At the HISS level, N on O's site with added H near the interface of amorphous Al2O3 on β-Ga2O3(-201) (3.3 Å into the β-Ga2O3 from interface 1) (remark: one site in one model; a metastable level in HSE06; the passivant doesn't stay bonded at the defect; its depth differs with its charge; the same calculation in HSE06 missed its lab check) shows a (+4/+3) charge transition level above the VBM of β-Ga2O3 of 1.74 eV.
At the DFT-r2SCAN level, an O vacancy with added H near the interface of amorphous SiO2 on β-Ga2O3(-201) (1.0 Å into the β-Ga2O3 from interface 1) (remark: one site in one model; a metastable level in HSE06; the passivant doesn't stay bonded at the defect; the defect moves or rebonds away from this site; its depth differs with its charge; the same calculation in HSE06 missed its lab check) shows a (+2/+1) charge transition level above the VBM of β-Ga2O3 of 1.21 eV.